With DD-r2SCANH, we obtain for TiSi3O8 (space group Pmmm) a computed band gap of 3.69 eV.